Computed values

Calculations on ScPd in Cmcm, #63 with r2SCAN meta-GGA yield a DOS at E<sub>F</sub> of 0.67 per eV per atom.

With r2SCAN meta-GGA, we obtain for Cu2SeF in C2/m a DOS at E<sub>F</sub> of 0.41 per eV per atom.

Calculations on RbLiPaTe4 in P21/m with r2SCAN+rVV10 yield a DOS at E<sub>F</sub> of 0.15 per eV per atom.

With r2SCAN meta-GGA, we obtain for CaCuGa in Imm2, #44 a DOS at E<sub>F</sub> of 0.40 per eV per atom.

Calculations on Ti8NiAu3 in P4/mmm with r2SCAN meta-GGA yield a DOS at E<sub>F</sub> of 0.49 per eV per atom.

With r2SCAN meta-GGA, we obtain for Zn<sub>4</sub>GaAl<sub>7</sub> in P-3m1, #164 a DOS at E<sub>F</sub> of 0.34 per eV per atom.

With r2SCAN+rVV10, we obtain for Rb3Sn4Br12 in Im-3 a DOS at E<sub>F</sub> of 0.14 per eV per atom.

Calculations on Mg14CoSn in P-6m2 with r2SCAN meta-GGA yield a DOS at E<sub>F</sub> of 0.36 per eV per atom.

Calculations on Ba<sub>2</sub>LaSe<sub>3</sub> in P-3m1, #164 with r2SCAN+rVV10 yield a DOS at E<sub>F</sub> of 0.31 per eV per atom.

Calculations on MnCu<sub>3</sub>Au<sub>4</sub> in Pmma, #51 with r2SCAN meta-GGA yield a DOS at E<sub>F</sub> of 0.28 per eV per atom.

With r2SCAN meta-GGA, we obtain for Na<sub>2</sub>Cu<sub>2</sub>Se<sub>3</sub> in C2/m, #12 a DOS at E<sub>F</sub> of 0.53 per eV per atom.

Calculations on YV<sub>2</sub>Co<sub>2</sub> in I4/mmm, #139 with r2SCAN meta-GGA yield a DOS at E<sub>F</sub> of 0.73 per eV per atom.